{"formula": "a-InGaZnO4 obtained at a quenching rate of 3 K ps⁻¹", "case": "Zn atom (bonded to 3 O and 1 H; to 4 O without the defect; 1.88 Å from the defect) at an O vacancy holding one H (charge -1; as H on metal; the missing O was bonded to 1 Ga and 2 Zn; nearest metals Ga at 1.8 Å, Zn at 2.0 Å, Zn at 2.7 Å, Ga at 3.0 Å and Ga at 3.3 Å)", "xc": "r2SCAN", "remark": "not checked against measurements; a learned potential made the glass; metals trap two of the electrons, and in HSE06 such forms are almost never as stable as charge +1; includes a lasting rearrangement of the glass; without the cell's charged background, about 0.2 eV higher per unit of positive charge; with the core hole its sign may differ", "initial-state Zn 1s binding-energy shift (relative to its element's mean in the defect-free film) [eV]": 0.89, "initial-state Zn 1s binding-energy shift (relative to the same atom without the defect) [eV]": 0.65}
{"formula": "a-InGaZnO (In:Ga:Zn = 1:3:6)", "case": "Zn atom (bonded to 4 O and 1 H; to 4 O without the defect; 1.75 Å from the defect) at an O vacancy holding one H (charge -1; as H on metal; the missing O was bonded to 1 Ga and 3 Zn; nearest metals Zn at 1.4 Å, Zn at 1.4 Å, Zn at 1.6 Å, Zn at 3.4 Å and Zn at 3.4 Å)", "xc": "r2SCAN", "remark": "not checked against measurements; a learned potential made the glass; metals trap two of the electrons, and in HSE06 such forms are almost never as stable as charge +1; without the cell's charged background, about 0.2 eV higher per unit of positive charge; with the core hole its sign may differ", "initial-state Zn 1s binding-energy shift (relative to its element's mean in the defect-free film) [eV]": -0.41, "initial-state Zn 1s binding-energy shift (relative to the same atom without the defect) [eV]": -0.19}
{"formula": "amorphous InZnO_x (In/Zn = 1/3)", "case": "Zn atom (bonded to 4 O; 3.57 Å from the defect) at an O vacancy holding one H (charge -1; as H on metal; the missing O was bonded to 1 In and 3 Zn; nearest metals Zn at 1.5 Å, Zn at 1.8 Å, In at 2.0 Å, Zn at 2.5 Å and Zn at 3.1 Å)", "xc": "r2SCAN", "remark": "not checked against measurements; a learned potential made the glass; it may ionize in a larger cell; metals trap two of the electrons, and in HSE06 such forms are almost never as stable as charge +1; without the cell's charged background, about 0.2 eV higher per unit of positive charge; with the core hole its sign may differ", "initial-state Zn 1s binding-energy shift (relative to its element's mean in the defect-free film) [eV]": 0.09, "initial-state Zn 1s binding-energy shift (relative to the same atom without the defect) [eV]": -0.04}